Computed values

Calculations on Mo1 Pt1 S4 (P4$_2$/mcm) with r2SCAN+rVV10 yield a density of 4.57 g/cm³, an energy above competing phases of 284 meV/atom and a cohesive energy of 4.51 eV/atom.

Calculations on Fe1 Ta2 Te6 (C2/m) with r2SCAN+rVV10 yield a density of 7.30 g/cm³, an energy above competing phases of 138 meV/atom, a cohesive energy of 4.26 eV/atom and a states at Fermi level of 0.19 per eV per atom.

Calculations on Si1 Sn5 (P6$_3$/mcm) with r2SCAN yield a formation energy of 0.06 eV/atom.

Calculations on Si1 Zr3 (I$\bar{4}$) with r2SCAN yield a magnetic moment of 0.00 μB/atom.